aqueous complex formation ([Co(C2H8N2)2(H2O)2]^2+ + C2H8N2 = [Co(C2H8N2)3]^2+ + 2 H2O), ligand, in any protonation state: ethylenediamine
functional: LC-ωPBE-D3(BJ)/SMD//B3LYP-D4 with no outer waters
remark: the same calculation in ωB97M-V/SMD missed its lab check; the method's mean absolute error on like measurements is 10.4 log units
log10 of the stability constant at 25 °C: 10.6

aqueous complexation reaction Ga(C2H3O2)2(H2O)4⁺ + C2H3O2⁻ = Ga(C2H3O2)3(H2O)3⁰ + H2O, ligand, in any protonation state: acetate
functional: ωB97M-V/SMD//B3LYP-D4 with 12 explicit outer waters
remark: this method missed its lab check; the method's mean absolute error on like measurements is 2.5 log units
log10 of the stability constant at 25 °C: 2.2
standard Gibbs free energy of reaction at 25 °C: -12.7 kJ/mol

complexation equilibrium [HfCl2(H2O)5]²⁺ + Cl⁻ ⇌ [HfCl3(H2O)4]⁺ + H2O in water
functional: DLPNO-CCSD(T)/CBS//B3LYP-D4 plus ωB97M-V/SMD solvation with no outer waters
remark: the same calculation in ωB97M-V/SMD missed its lab check; the method's mean absolute error on like measurements is 9.5 log units
log10 of the stability constant at 25 °C: 10.9

complexation equilibrium Au(NH2OH)(H2O)⁺ + NH2OH = Au(NH2OH)2⁺ + H2O in aqueous medium, ligand, in any protonation state: hydroxylamine
functional: ωB97M-V/C-PCM//B3LYP-D4 with no outer waters
remark: the same calculation in ωB97M-V/SMD missed its lab check
log10 of the stability constant at 25 °C: 8.9

the aqueous equilibrium [Ce(H2O)8]³⁺ + H2PO2⁻ ⇌ [Ce(H2PO2)(H2O)7]²⁺ + H2O, ligand, in any protonation state: hypophosphite
functional: ωB97M-V/SMD//B3LYP-D4 with no outer waters
remark: this method missed its lab check; the method's mean absolute error on like measurements is 9.3 log units
log10 of the stability constant at 25 °C: 7.1
standard Gibbs free energy of reaction at 25 °C: -40.7 kJ/mol

Br⁻ coordination to the [Ag(H2O)5]⁺ cation in water, giving neutral [AgBr(H2O)2] with loss of 3 H2O
functional: PBE0-D3(BJ)/SMD//B3LYP-D4 with no outer waters
remark: the same calculation in ωB97M-V/SMD missed its lab check; the method's mean absolute error on like measurements is 10.0 log units; a structure keeps a stray imaginary mode
log10 of the stability constant at 25 °C: 14.6

ligand substitution [Co(H2PO4)(H2O)5]²⁺ + H2PO4⁻ ⇄ [Co(H2PO4)2(H2O)4]⁺ + H2O in aqueous medium, ligand, in any protonation state: phosphate
functional: r2SCAN-D4/SMD//B3LYP-D4 with 12 explicit outer waters
remark: the same calculation in ωB97M-V/SMD missed its lab check; the method's mean absolute error on like measurements is 2.9 log units; a structure keeps a stray imaginary mode
log10 of the stability constant at 25 °C: 3.2

complexation reaction [Sc(C2O4)(H2O)5]⁺ + C2O4²⁻ → [Sc(C2O4)2(H2O)3]⁻ + 2 H2O in water, ligand, in any protonation state: oxalate
functional: LC-ωPBE-D3(BJ)/SMD//B3LYP-D4 with no outer waters
remark: the same calculation in ωB97M-V/SMD missed its lab check; the method's mean absolute error on like measurements is 10.4 log units
log10 of the stability constant at 25 °C: 16.6